DFT results

1. NiAl(110)/monolayer GaS: r²SCAN+rVV10 with HSE06 band edges (remark: this method failed a lab check: a barrier's change between two contacts, against spectra) Schottky barrier Φn 1.10 eV, Schottky barrier Φp 2.17 eV